Formula, System, Functional, Remark, Result
Sb₃₉Se₆₁ glass, -, r2SCAN+rVV10, a learned potential made the glass; this method failed its lab check; its conductivities tend to be low, Allen-Feldman thermal conductivity (600 K) 0.181 W/(m K)
B₂₅C₄₈H₂₇ glass (mass density 2.213 g cm⁻³), -, r2SCAN+rVV10, a learned potential made the glass; the glass is under strong stress, pressure 10.5 GPa
Sb₃₉Ge₂₈Se₃₃ glass, -, r2SCAN+rVV10, a learned potential made the glass; this method failed its lab check; its conductivities tend to be low, Allen-Feldman thermal conductivity (600 K) 0.178 W/(m K)
80Al₂O₃-20P₂O₅ glass (mol%), -, r2SCAN+rVV10, a learned potential made the glass, harmonic heat capacity (100 K) 0.239 J/(g K); harmonic heat capacity (150 K) 0.402 J/(g K); harmonic heat capacity (200 K) 0.546 J/(g K); harmonic heat capacity (250 K) 0.666 J/(g K); harmonic heat capacity (300 K) 0.763 J/(g K); harmonic heat capacity (400 K) 0.903 J/(g K)
amorphous Ge41Si25Se29S5, -, r2SCAN+rVV10, a learned potential made the glass; its conductivities tend to be high, Cahill-Pohl minimum thermal conductivity at 300 K 0.52 W/(m K); Cahill-Pohl minimum thermal conductivity at high temperature 0.55 W/(m K); longitudinal speed of sound 3.88 km/s; transverse speed of sound 2.22 km/s
As₂₇Ge₂₃Te₃₆Se₁₄ glass, -, r2SCAN with HSE06's shift, a learned potential made the glass, refractive index at 1550 nm 3.870
58.8SiO₂-17.6La₂O₃-23.5HfO₂ glass (mol%), -, r2SCAN+rVV10, a learned potential made the glass, harmonic heat capacity (100 K) 0.175 J/(g K); harmonic heat capacity (150 K) 0.255 J/(g K); harmonic heat capacity (200 K) 0.318 J/(g K); harmonic heat capacity (250 K) 0.367 J/(g K); harmonic heat capacity (300 K) 0.406 J/(g K); harmonic heat capacity (400 K) 0.461 J/(g K)
64SiO₂-36BaO glass (mol%), -, r2SCAN+rVV10, a learned potential made the glass, density 3.77 g/cm³
57ZrO₂-21.8HfO₂-17.6BaO-3.6Sc₂O₃ glass (mol%), -, r2SCAN+rVV10, a learned potential made the glass, harmonic heat capacity (100 K) 0.162 J/(g K); harmonic heat capacity (150 K) 0.242 J/(g K); harmonic heat capacity (200 K) 0.303 J/(g K); harmonic heat capacity (250 K) 0.347 J/(g K); harmonic heat capacity (300 K) 0.378 J/(g K); harmonic heat capacity (400 K) 0.418 J/(g K)
Ge₃₇S₆₃ glass, -, r2SCAN+D3, a learned potential made the glass, formation energy -0.270 eV/atom
88.7Ga₂O₃-11.3HfO₂ glass (mol%), -, r2SCAN+rVV10, a learned potential made the glass; this method failed its lab check; its conductivities tend to be low, Allen-Feldman thermal conductivity (100 K) 0.479 W/(m K); Allen-Feldman thermal conductivity (150 K) 0.650 W/(m K); Allen-Feldman thermal conductivity (200 K) 0.765 W/(m K); Allen-Feldman thermal conductivity (250 K) 0.846 W/(m K); Allen-Feldman thermal conductivity (400 K) 0.974 W/(m K); Allen-Feldman thermal conductivity (500 K) 1.01 W/(m K)
Ga₂₆S₇₄ glass, -, r2SCAN+rVV10, a learned potential made the glass; this method failed its lab check; its conductivities tend to be low, Allen-Feldman thermal conductivity (600 K) 0.204 W/(m K)
75HfO₂·13SiO₂·12GeO₂ glass, -, r2SCAN+rVV10, a learned potential made the glass, harmonic heat capacity (500 K) 0.367 J/(g K); harmonic heat capacity (600 K) 0.381 J/(g K)
35.1In₂O₃-48.6SnO₂-16.2GeO₂ glass (mol%), -, r2SCAN+rVV10, a learned potential made the glass, harmonic heat capacity (500 K) 0.441 J/(g K); harmonic heat capacity (600 K) 0.455 J/(g K)
Ta₂₈.₅₇O₇₁.₄₃ glass, "arsenic substituting for tantalum, mean over sites", DFT-HSE06, this method missed its lab check; a learned potential made the glass, vertical level above valence band (charge -2 to -1) 0.83 eV; vertical level below conduction band (charge -2 to -1) 4.05 eV
95SiO₂-5MgO glass (mol%), -, r2SCAN+rVV10, a learned potential made the glass, mean Born charge (Mg) 1.98 e; mean Born charge (O) -1.61 e; mean Born charge (Si) 3.21 e